First-principles data

With transition-state theory on ωB97M-V//r2SCAN+rVV10, we obtain for the reaction aniline → aniline* (which only swaps a proton with the surface) on amorphous HfO₂ surface bearing 6.7 OH groups per nm² (cell footprint 1.19 nm², gas pressure set to 10 Pa) (remark: r2SCAN+rVV10 missed its lab check on sticking probabilities; one patch of a glass that a learned potential made; other bonds change too; the product can fall back, so it assumes a further step that takes 1 s; the saddle may be that of another motion; the step only swaps a proton, and leaves the molecule whole; with estimated vibrations) a log10 of the net turnover frequency in s⁻¹ at 150 °C, neglecting competing reactions of -0.9, a log10 of the net turnover frequency in s⁻¹ at 250 °C, neglecting competing reactions of -0.2, a log10 of the net turnover frequency in s⁻¹ at 350 °C, neglecting competing reactions of -2.4 and a log10 of the net turnover frequency in s⁻¹ at 450 °C, neglecting competing reactions of -4.0.
Calculations on an O atom (bonded to 3 In and 1 Zn at 1.97 to 2.27 Å) in a-InGaZnO₄ cooled at a rate of 3 × 10¹² K/s (no defects, quench #4) with HSE06 on r2SCAN geometries (remark: such values missed their lab check; a learned potential made the glass; the sign means little, as η is near 1) yield a ¹⁷O NMR quadrupolar coupling parameter C_Q of 2.40 MHz.
Calculations on the Co interstitial in cubic O₃SrTi with HSE06 yield a nearest-neighbour Co–O distance, charge state +5 of 1.74 Å, a nearest-neighbour Co–O distance, charge state +3 of 1.79 Å, a nearest-neighbour Co–O distance, charge state +2 of 1.83 Å and a nearest-neighbour Co–O distance, charge state +1 of 1.93 Å.
With r2SCAN ΔSCF, we obtain for an In atom (with a share of the trapped electrons; neighbours O at 2.11, 2.13 and 2.17 Å; nearest metal In at 2.80 Å; 3.19 Å from the defect) at an O vacancy holding one H (charge -1; as H on metal; the missing O was bonded to 1 In, 1 Ga and 2 Zn; nearest metals Zn at 1.9 Å, Ga at 1.9 Å, Zn at 2.4 Å, In at 3.2 Å and Ga at 3.4 Å) in amorphous In-Ga-Zn oxide (In:Ga:Zn = 3:1:2) (remark: not checked against measurements; a learned potential made the glass; it may ionize in a larger cell; metals trap two of the electrons, and in HSE06 such forms are almost never as stable as charge +1; without the cell's charged background, about 0.2 eV higher per unit of positive charge) an In 3d chemical shift in binding energy, referenced to the average of all In sites in the defect-free film of -0.17 eV.
With r2SCAN ΔSCF on r2SCAN+rVV10 geometries, we obtain for an I atom (in I3Ti; bonded to Ti) of reacted TiI4 (split into I3Ti (on Si) and I (on Si)) on bare Si(100) slab with p(2×2) dimer buckling (adsorbed at an areal density of 0.85/nm²) (remark: not checked against measurements; other products may be lower) an initial-state part of the I 3d5/2 shift (relative to I bonded to Ti in gaseous titanium tetraiodide) of 0.13 eV.
With HSE06-D3(BJ)//r2SCAN+rVV10 with a CCSD(T) cluster correction, we obtain for the etch step (*O)3SiCl + H2O(g) → (*O)3Si(OH) + HCl(g) (H2O replacing Cl) on α-cristobalite SiO2(101) with 4.9 single silanols per nm² (1.63 nm² cell) (remark: r2SCAN+rVV10 missed its lab check on barriers; a higher saddle may lie on the way) an E_a (from the adsorbed state) of 1.23 eV, a transition-state energy relative to the separated reactants of 0.51 eV and a reverse activation barrier with respect to the adsorbed final state of 1.06 eV.
Calculations on the reaction Hf(MeCp)2Me(OMe) → Hf(MeCp)2(OMe)* + Me* (Hf(MeCp)2Me(OMe) = methoxo(methyl)bis(methylcyclopentadienyl)hafnium) at a full inhibitor layer of (dimethylamino)trimethylsilane (bound by SiMe3(NMe2) → SiC5H14N* + ½ H2; 1.9 per nm²) on clean ruthenium (0001) surface (supercell area of 1.57 nm²) with rev-vdW-DF2//r2SCAN+rVV10 (remark: not checked against measurements; from a constrained structure, not a true saddle; the inhibitors move aside, over an unknown barrier; the top may be a constrained point on the way into the layer) yield a transition-state energy relative to the separated reactants of 0.66 eV, an activation barrier relative to the adsorbed state of 1.23 eV and a change in transition-state energy on inhibition, inhibited minus uninhibited, most favourable site on each surface of 1.86 eV.
With HSE06, we obtain for the Pt interstitial in beta-N₄Si₃ (in the lowest-energy configuration along its migration path) (remark: not checked against measurements) a lowest eigenvalue of the elastic dipole tensor in charge state 0 (positive for lattice expansion) of 4.4 eV, a middle principal value of the elastic dipole tensor P_ij at q = 0 (positive = expands the crystal) of 4.4 eV and a highest principal component of the elastic dipole tensor, P_max (charge state 0, positive for expansion of the host) of 8.0 eV.
Calculations on MoO₂Cl₂* → MoOCl₂* + O* on Mo(110) precovered with 6.2 O/nm² (A = 1.12 nm²) with harmonic transition-state theory on RPBE//rev-vdW-DF2 (remark: the layer rearranges into a higher form than its reference, and a lower one may exist; an adsorbed state may be short-lived) yield a common logarithm of the rate constant of the back reaction in s⁻¹ per site, at 300 °C and unit coverages of 8.4.
Calculations on Ge-H cleavage in GeH(GeH₃)₂-H by F⁻ (Ge cluster model, aqueous) (no further explicit waters, etchant at 1 mol/L, direct path with no adduct) with PBE0-D3(BJ)/SMD//B3LYP-D4 (remark: this method missed its lab check; rough, as its top isn't a saddle; with so few waters the separated reactants lie too high, so the etchant seems too reactive; ωB97M-V's barriers for Ge and SiGe are far above those from measured etch rates) yield a free energy of activation ΔG_act (25 °C, max. rise from reactants or any prior minimum) of 120.6 kJ mol⁻¹ and a log10 k (Eyring, per bond, k in s⁻¹, 25 °C, 1 M etchant) of -8.3.
With r2SCAN ΔSCF, we obtain for an In atom (with a share of the trapped electrons; neighbours O at 2.07, 2.16 and 2.28 Å; nearest metal In at 3.08 Å; 2.8 Å from the defect) at an O vacancy holding one H (charge -1; as H on metal; the missing O was bonded to 3 In and 1 Zn; nearest metals Zn at 1.8 Å, In at 2.2 Å, In at 2.7 Å, In at 2.8 Å and In at 3.4 Å) in amorphous phase of In-Ga-Zn-O with 2:1:1 cation stoichiometry (remark: not checked against measurements; a learned potential made the glass; it may ionize in a larger cell; metals trap two of the electrons, and in HSE06 such forms are almost never as stable as charge +1; without the cell's charged background, about 0.2 eV higher per unit of positive charge) an In 3d chemical shift in binding energy, referenced to the average of all In sites in the defect-free film of -0.60 eV.
Calculations on the reaction Al-O + HCl → Al-Cl + H-O of one molecule with one Al-O bond in amorphous phase of Al₂O₃ (3-bond average, typical sites) with r2SCAN+rVV10 (remark: this method missed its lab check on reaction energies; a learned potential made the glass; the search is unsure in glasses with a metal; many such bonds gave no path; at some sites the attacked bond doesn't fully break) yield an energy of the product minus that of the free molecule plus the empty glass of 2.62 eV.
With r2SCAN on HSE06 geometries, we obtain for a vacancy of Ga next to interstitial H in zinc-blende GaAs [F-43m] (charge -1, spin 1/2, about Cs symmetry, nucleus: As with 3 Ga at 2.43 to 2.46 Å, with the most spin, mean of 2 alike) (remark: probably depends on the cell's size) a quadrupole coupling constant e²qQ/h of ⁷⁵As of 34.8 MHz and a spin-up minus spin-down electron count in the atom's Voronoi cell of 0.216 electrons.
With r2SCAN with HSE06 band edges, we obtain for Sb at the Sc position in C-type O₃Sc₂ (Wyckoff site 8a, coordination number 6 with O ligands, mean distance 2.12 Å, each chemical potential equal to the energy per atom of the pure element) (remark: not checked against measurements) a formation energy (E_F = E_g/2) of 6.50 eV and a thermodynamically stable charge state at E_F = E_VBM + E_g/2 of 2 e.
With DD-PBE0 on r2SCAN geometries, we obtain for an extra Sb atom in fluorosilicate glass (SiOF) with 7% F (mean over cells' lowest sites) (remark: not checked against measurements; the glass is a bond-switching model) a charge-state transition level (+2/+3) referenced to the VBM of 3.07 eV, a charge-state transition level (+1/+2) referenced to the VBM of 3.94 eV, a charge-state transition level (0/+1) referenced to the VBM of 5.61 eV and a charge-state transition level (−1/0) referenced to the VBM of 8.60 eV.
With r²SCAN, we obtain for an ordered alloy with yttrium at a site fraction x = 1/6 on the aluminum sublattice of AlN [P6₃mc] (wurtzite-type, uncharged Al₅YN₆ cell in space group P31m, under pure shear stress along [1̄21̄0] on (101̄0), remaining stresses relaxed) a d(Al–N) of the most stretched bond at shear strain γ = 0% of 1.845 Å, a d(Al–N) of the most stretched bond at shear strain γ = 1.4% of 1.850 Å, a d(Al–N) of the most stretched bond at shear strain γ = 3.5% of 1.857 Å, a d(Al–N) of the most stretched bond at shear strain γ = 7% of 1.871 Å, a d(Al–N) of the most stretched bond at shear strain γ = 10.5% of 1.887 Å and a d(Al–N) of the most stretched bond at shear strain γ = 14% of 1.904 Å.